DFT results

1. cubic boron monoarsenide (space group F-43m), Mn_B center, net spin moment: 4 μB for charge 0, 5 μB for charge -1: DD-r2SCAN (remark: such barriers missed their lab check, and real ones can be far lower) ΔE_b for h⁺ capture (Marcus), initial charge state -1 0.59 eV